DFT results

[r2SCAN+rVV10] trigonal TaNbCN (space group P3m1, #156): density of states within about 0.4 eV of the Fermi level = 0.361 states/eV per atom
[PBEsol] orthorhombic ScZr2Bi (space group Cmcm, #63): elastic Debye temperature = 241.3 K
[PBEsol] Pd3CuSe6 (space group R3), Ni substituting for Pd (site 1 of 3), 1 in 12: substitution energy = 0.04 eV
[HSE06] rhombohedral YFeGe2 (11-20) surface (space group R-3m, #166), 6.0 Å slab (remark: not the ground state; doubtful: it includes the strain energy of another functional's geometry): surface energy = 0.86 J/m2
[r2SCAN] NbCo3Ni3Al (space group Amm2): density of states within about 0.4 eV of the Fermi level = 0.735 states/eV per atom, spin polarisation near the Fermi level = -47.00 %, largest spin moment on one atom = 1.286 μB
[r2SCAN] triclinic Ca3Pd2Sn3 (space group P-1, #2), neutral vacancy on the Ca sublattice (14-fold site), 32-atom simulation cell, with respect to the elemental phases: formation energy = 2.19 eV
[BEEF-vdW] trigonal Mg3Ag2Ga4Al2 (10-10) surface (space group P-3m1, #164), 7.6 Å slab: calculated band gap = 0.00 eV
[PET-OMat-S (machine-learned potential)] orthorhombic Mo3CoNi2Si3 (space group Imm2, #44): formation energy = 0.03 eV/atom
[rev-vdW-DF2] monoclinic Mo3Al8 (space group C2/m, #12), W on the Mo site (11-fold site), 1-in-9 replacement (remark: doubtful: the average over energy may be far from the value at the Fermi level itself, and can even change the other way): density of states within about 0.4 eV of the Fermi level = 0.203 states/eV per atom
[WC] MoFe4 (space group I4/mmm), (001) surface, 14.5 Å film: magnetic moment = 1.93 μB/atom
[r2SCAN] trigonal InCdGaF6 (space group P312, #149): lattice constant a = 5.607 Å, lattice constant c = 5.639 Å
[HSE06] trigonal Hf3Rh2PdAl3 (space group P31m, #157), neutral Al antisite on the Rh site, 27 atoms/cell: density of states within about 0.4 eV of the Fermi level = 0.300 states/eV per atom